DFT results

Q: What does DFT-r2SCAN give for an In atom (bonded to 6 O; 3.57 Å from the defect) at interstitial H (charge +1; as a hydroxyl; nearest metals Ga at 2.4 Å, Ga at 2.5 Å, In at 2.7 Å, Ga at 2.8 Å and In at 3.5 Å) in a-InGaZnO4 at a low density of 5.53 g/cm³ (remark: not checked against measurements; a learned potential made the glass; without the cell's charged background, about 0.2 eV higher per unit of positive charge; with the core hole its sign may differ)?
A: The In 1s binding energy shift in the initial-state approximation, relative to the In mean in the pristine film is 0.01 eV and the In 1s binding energy shift in the initial-state approximation, relative to the same atom without the defect is 0.10 eV.